DFT results

Task: estimate the optB86b-vdW result for Rb2Li4O3 (space group I4/mmm).
Answer: density 3.50 g/cm3 and formation energy with respect to competing phases 31 meV per atom

Q: What does DFT-r2SCAN give for Ba4Ir3Ga (space group P-3m1)?
A: The density is 8.12 g/cm3, the formation energy with respect to competing phases is 13 meV per atom, the cohesive energy of the solid is 4.43 eV per atom and the density of states at the Fermi level is 0.35 per eV per atom.

Task: estimate the DFT-r2SCAN result for La3Fe2H15 (space group R3m).
Answer: density 4.76 g/cm3 and cohesive energy of the solid 3.25 eV per atom

Task: estimate the r2SCAN+rVV10 result for Cs2LiScI6 (space group P-3m1).
Answer: density 4.51 g/cm3, formation energy with respect to competing phases -13 meV per atom and cohesive energy of the solid 3.22 eV per atom

Q: What does DFT-r2SCAN give for orthorhombic Cu4 Si4 Sm3 (space group Immm, #71)?
A: The density is 7.05 g/cm3, the formation energy with respect to competing phases is 43 meV per atom and the density of states at the Fermi level is 0.22 per eV per atom.

Q: What does DFT-r2SCAN give for orthorhombic Na1 O3 Rb1 Ti1 (space group Cmcm, #63)?
A: The density is 3.80 g/cm3, the formation energy with respect to competing phases is -23 meV per atom and the cohesive energy of the solid is 5.17 eV per atom.

Q: What does r2SCAN+rVV10 give for tetragonal In2 Nb3 Rh2 (space group I4/mmm, #139)?
A: The density is 9.57 g/cm3, the cohesive energy of the solid is 5.53 eV per atom and the density of states at the Fermi level is 0.67 per eV per atom.

As measured, Ir1 Nb3 (Pm-3n) has a density of 11.52 g/cm³.
Task: estimate the DFT-r2SCAN result for cubic Ir1 Nb3 (space group Pm-3n, #223).
Answer: density 11.46 g/cm3, formation energy with respect to competing phases -115 meV per atom, cohesive energy of the solid 7.09 eV per atom and density of states at the Fermi level 0.54 per eV per atom

Q: What does DFT-r2SCAN give for tetragonal Fe2 Si2 Th1 (space group I4/mmm, #139)?
A: The density is 8.08 g/cm3, the formation energy with respect to competing phases is -41 meV per atom, the cohesive energy of the solid is 5.46 eV per atom and the density of states at the Fermi level is 0.48 per eV per atom.

Q: What does DFT-r2SCAN give for monoclinic As1 I3 Zn3 (space group Pm, #6)?
A: The density is 4.95 g/cm3, the formation energy with respect to competing phases is -6 meV per atom and the cohesive energy of the solid is 2.13 eV per atom.

Q: What does DFT-r2SCAN give for PrMgGa (space group P-62m)?
A: The density is 5.28 g/cm3, the formation energy with respect to competing phases is -54 meV per atom and the density of states at the Fermi level is 0.13 per eV per atom.

Task: estimate the r2SCAN+rVV10 result for hexagonal Al1 Ga1 In2 O6 (space group P-6m2, #187).
Answer: density 6.31 g/cm3, formation energy with respect to competing phases 18 meV per atom and cohesive energy of the solid 5.23 eV per atom

Q: What does r2SCAN+rVV10 give for trigonal Be1 N2 Ti1 (space group P-3m1, #164)?
A: The density is 3.62 g/cm3 and the cohesive energy of the solid is 5.98 eV per atom.

Task: estimate the DFT-r2SCAN result for TiCuHg2 (space group I-4m2).
Answer: density 12.17 g/cm3, formation energy with respect to competing phases 227 meV per atom, cohesive energy of the solid 2.22 eV per atom and density of states at the Fermi level 0.41 per eV per atom

Q: What does DFT-r2SCAN give for rhombohedral Na1 Nb1 O6 Sr3 (space group R-3c, #167)?
A: The density is 4.93 g/cm3, the formation energy with respect to competing phases is -36 meV per atom and the cohesive energy of the solid is 5.70 eV per atom.

Q: What does DFT-r2SCAN give for rhombohedral Ir1 Os3 Zr2 (space group R-3m, #166)?
A: The density is 15.59 g/cm3, the formation energy with respect to competing phases is 65 meV per atom, the cohesive energy of the solid is 7.62 eV per atom and the density of states at the Fermi level is 0.89 per eV per atom.

When ZrC (Fm-3m) is measured, the density is 6730 kg/m³ and the cohesive energy is 7.875 eV per atom (NaCl type).
Task: estimate the r2SCAN+rVV10 result for B1 ZrC.
Answer: density 6.59 g/cm3, formation energy with respect to competing phases -70 meV per atom, cohesive energy of the solid 7.88 eV per atom and density of states at the Fermi level 0.13 per eV per atom

Task: estimate the DFT-r2SCAN result for MgZnO2 (space group R-3m).
Answer: density 5.32 g/cm3, formation energy with respect to competing phases 49 meV per atom and cohesive energy of the solid 4.46 eV per atom

Task: estimate the DFT-r2SCAN result for Heusler TmCu2In.
Answer: density 9.85 g/cm3, formation energy with respect to competing phases 35 meV per atom and density of states at the Fermi level 0.32 per eV per atom

Task: estimate the DFT-r2SCAN result for tetragonal O5 P1 Re1 (space group P4/n, #85).
Answer: density 6.00 g/cm3 and cohesive energy of the solid 5.45 eV per atom

Task: estimate the optB86b-vdW result for orthorhombic Pr1 Se1 Te2 (space group Cmcm, #63).
Answer: density 6.73 g/cm3, formation energy with respect to competing phases 7 meV per atom and density of states at the Fermi level 0.18 per eV per atom

Q: What does DFT-r2SCAN give for triclinic O16 Pt7 Th1 (space group P-1, #2)?
A: The density is 11.19 g/cm3, the formation energy with respect to competing phases is 102 meV per atom and the cohesive energy of the solid is 4.74 eV per atom.

Q: What does DFT-r2SCAN give for TlBi2CuS4 (space group R3m)?
A: The density is 6.87 g/cm3 and the cohesive energy of the solid is 3.20 eV per atom.

Q: What does DFT-PBE give for hexagonal B1 Rh1 (space group P63/mmc, #194)?
A: The density is 9.22 g/cm3, the formation energy with respect to competing phases is -59 meV per atom, the cohesive energy of the solid is 6.38 eV per atom and the density of states at the Fermi level is 0.14 per eV per atom.

In experiments on Cl1 Fe1 O1 (Pmmn), the density is 3.606 g/cm³ (single crystal, X-ray density).
Task: estimate the r2SCAN+U+rVV10 result for orthorhombic Cl1 Fe1 O1 (space group Pmmn, #59).
Answer: density 3.62 g/cm3 and formation energy with respect to competing phases 1 meV per atom

Q: What does DFT-r2SCAN give for monoclinic La1 O5 Si1 Tm1 (space group C2/c, #15)?
A: The density is 6.15 g/cm3 and the formation energy with respect to competing phases is 10 meV per atom.

Q: What does DFT-r2SCAN give for hexagonal Ba2 Ni1 Si3 (space group P-62m, #189)?
A: The density is 4.73 g/cm3, the formation energy with respect to competing phases is 3 meV per atom, the cohesive energy of the solid is 4.34 eV per atom and the density of states at the Fermi level is 0.43 per eV per atom.

Task: estimate the DFT-r2SCAN result for tetragonal Be14 Hg1 S15 (space group I-4, #82).
Answer: density 2.96 g/cm3 and formation energy with respect to competing phases 30 meV per atom

In the lab, Bi1 Cs3 (Fm-3m) shows a density of 4.92 g/cm³ (β).
Q: What does r2SCAN+rVV10 give for cubic Bi1 Cs3 (space group Fm-3m, #225)?
A: The density is 5.15 g/cm3, the formation energy with respect to competing phases is -108 meV per atom and the cohesive energy of the solid is 1.76 eV per atom.

Task: estimate the DFT-r2SCAN result for triclinic Ba2 Ca1 H7 Na1 (space group P1, #1).
Answer: density 3.10 g/cm3, formation energy with respect to competing phases 86 meV per atom and cohesive energy of the solid 2.64 eV per atom

Q: What does DFT-r2SCAN give for triclinic Ac8 As8 O25 (space group P1, #1)?
A: The density is 7.04 g/cm3, the formation energy with respect to competing phases is 34 meV per atom and the cohesive energy of the solid is 5.65 eV per atom.

In experiments on Cu1 Se1 (P63/mmc), the cohesive energy is 603 kJ/mol (heats of formation). In experiments on Cu1 Se1 (klockmannite, P63/mmc), the density is 5.99 g/cm³ (natural mineral).
Task: estimate the r2SCAN+rVV10 result for trigonal Cu1 Se1 (space group P-3m1, #164).
Answer: density 6.05 g/cm3, cohesive energy of the solid 3.52 eV per atom and density of states at the Fermi level 0.61 per eV per atom